Simulation summary

When an F atom (bonded to Si of the surface) of reacted PF5 (split into F4HOP (with OH from the slab, with no bond to the surface) and F (on Si)) on low-cristobalite SiO2 (101) facet terminated by single silanols at 4.9/nm² (0.61 nm⁻² coverage) is calculated with PBEsol ΔSCF on r²SCAN+rVV10 geometries (remark: its lab check passed, but had no case like this; other products may be lower), the binding energy Eb of the fluorine 1s level with respect to the vacuum level of the surface without adsorbates (calibrated to one measured line) is 692.34 eV.

We ran r²SCAN ΔSCF on r²SCAN+rVV10 geometries on an F atom (bonded to W, and to Mo of the surface; one of 2 alike) of intact adsorbed WF6 on half-monolayer (2×1) phase of O in triply coordinated sites on Mo(110) (0.89 nm⁻² coverage) (remark: its lab check passed, but had no case like this) and found that its F 1s BE (vs. EF, one-point calibration to experiment) is 684.40 eV.

We ran r²SCAN ΔSCF on r²SCAN+rVV10 geometries on an F atom (bonded to Si of the surface; one of 2 alike) of reacted XeF2 (split into Xe (with no bond to the surface) and 2 × F (on Si)) on bare Si(100), with buckled dimers (p(2×2)) (coverage 0.85 per nm²) (remark: its lab check passed, but had no case like this; other products may be lower) and found that its binding energy Eb of the fluorine 1s level with respect to the vacuum level of the surface without adsorbates (calibrated to one measured line) is 690.45 eV.

When a surface F atom (bonded to 3 Al; 1.5 Å below the surface's top heavy atom; one of 10 alike) of fluorinated α-Al2O3(1-102), with 8.2 terminal F and 8.2 bridging F per nm² is calculated with HSE06 ΔSCF on r²SCAN+rVV10 geometries (remark: its lab check passed, but had no case like this; the surface is metastable, as it has a lower form), the EB(F 1s) (E_vac = 0, calibrated to one experimental line) is 696.43 eV.

When an F atom (bonded to B; accepting 2 H bonds from N; one of 3 alike) of intact adsorbed BF3 on AlN(0001), with NH2 on three in four of the top Al atoms and NH3 on the rest (coverage 1.00 per nm²) is calculated with r²SCAN ΔSCF on r²SCAN+rVV10 geometries (remark: its lab check passed, but had no case like this; the slab has an unscreened polarization field; the slab's own field lowers the top's lines by roughly 0.55 eV against the substrate's), the binding energy Eb of the fluorine 1s level with respect to the vacuum level of the surface without adsorbates (calibrated to one measured line) is 689.82 eV.

We ran HSE06 ΔSCF on r²SCAN+rVV10 geometries on an F atom (in F4HMoO; bonded to Mo; one of 2 alike) of the adsorbed product of the step O-MoF5* + H2O → O-MoF4(OH)* + HF (earlier: MoF6 binds at O-H and loses F as HF) on hydroxyl-covered monoclinic HfO2(-111) with OH densities of 2.3 nm⁻² (terminal) and 2.3 nm⁻² (bridging) (0.76 nm⁻² coverage) (remark: its lab check passed, but had no case like this; the product may have lower forms) and found that its binding energy Eb of the fluorine 1s level with respect to the vacuum level of the surface without adsorbates (calibrated to one measured line) is 690.48 eV.

We ran r²SCAN ΔSCF on r²SCAN+rVV10 geometries on an F atom (in F4H3MoN2; bonded to Mo; accepting 2 H bonds from N; one of 3 alike) of the adsorbed product of the step N-MoF5* + N2H4 → N-MoF4(NHNH2)* + HF (earlier: MoF6 binds at N-H and loses F as HF) on β-Si3N4 (0001) facet functionalized with NH2 at 6.0/nm² and NH at 6.0/nm² (0.67 nm⁻² coverage) (remark: its lab check passed, but had no case like this; the product may have lower forms) and found that its binding energy Eb of the fluorine 1s level with respect to the vacuum level of the surface without adsorbates (calibrated to one measured line) is 687.36 eV.

When an F atom (bonded to Al of the surface) of reacted SF4 (split into FS (on Ru), F (on Al) and 2 × F (on Al and Ru)) on clean (110) surface of RuAl (1.00 nm⁻² coverage) is calculated with RPBE ΔSCF on r²SCAN+rVV10 geometries (remark: its lab check passed, but had no case like this; other products may be lower), the F 1s BE (vs. EF, one-point calibration to experiment) is 683.97 eV.

We ran HSE06 ΔSCF on an added F atom (bonded to 1 Si at 1.61 Å; 0.7 Å into the amorphous SiO2 from the interface) at a Si dangling bond (backed by three Si) with added F (charge 0; 0.1 Å into the Si from the interface) in a stack of structural model 3 of SiO2 on (001)-oriented Si (remark: atoms' shifts narrowly missed their lab check; one small model of the interface) and found that its F 1s core-level binding energy referenced to the Si VBM, calibrated against one measured line is 684.99 eV.

We ran PBEsol ΔSCF on HSE06 geometries on an added F atom (bonded to 1 Si at 1.60 Å; 4.1 Å into the amorphous Si4O5N2 from the interface) at a Si dangling bond (backed by two N and one O) with added F (charge 0; 4.1 Å into the amorphous Si4O5N2 from the interface) in a stack of Si4O5N2-on-silicon system with (001) substrate orientation (remark: atoms' shifts narrowly missed their lab check; one small model of the interface) and found that its F 1s core-level binding energy referenced to the Si VBM, calibrated against one measured line is 686.30 eV.

We ran r²SCAN ΔSCF on r²SCAN+rVV10 geometries on an F atom (bonded to 2 W of the surface) of the adsorbed product of the step MoF6 → MoF5* + F* on bare W(110) (coverage 0.88 per nm²) (remark: its lab check passed, but had no case like this; the product may have lower forms) and found that its F 1s BE (vs. EF, one-point calibration to experiment) is 684.33 eV.

We ran RPBE ΔSCF on r²SCAN+rVV10 geometries on an F atom (bonded to Ta of the surface) of reacted HF (split into F (on Ta) and H (on Ta)) on bare cubic TaN(100), distorted (coverage 0.65 per nm²) (remark: its lab check passed, but had no case like this; the thin slab distorts; the surface is metastable, as it has a lower form; the slab is probably too thin, so it may be 0.4 eV off; other products may be lower) and found that its F 1s BE (vs. EF, one-point calibration to experiment) is 684.26 eV.